compound & system & method & remark & result \\
\hline
regular Si-Si bond with an added N atom near the SiO2/Si0.5Ge0.5(001) interface, Si0.5Ge0.5 strained to Si & 1.6 Å into the Si0.5Ge0.5 from interface 1 & HSE06 & one site in one model; the defect moves or rebonds away from this site; not checked against measurements & ΔE(passivation) with N2 molecules as the source or sink of atoms, for εF at midgap in Si0.5Ge0.5 (negative values exothermic) -1.31 eV; passivation reaction energy (negative if exothermic) from NH3, releasing 3/2 H2, Fermi level at mid-gap of Si0.5Ge0.5 -0.20 eV \\
an O vacancy with added N near the interface of amorphous Al2O3 on amorphous InGaZnO4 & 0.7 Å into the amorphous InGaZnO4 from interface 2 & HISS & one site in one model; a lower structure may be missing; the passivant doesn't stay bonded at the defect; includes a wider rearrangement of the stack; an unsure charge correction; its depth differs with its charge; not checked against measurements & E_reaction (passivation, N2 reservoir) at EF = E_midgap of amorphous InGaZnO4, negative for exothermic 1.24 eV; ΔE_pass for NH3 → passivated defect + 3/2 H2, EF at midgap of a-InGaZnO4 (negative = exothermic) 2.47 eV \\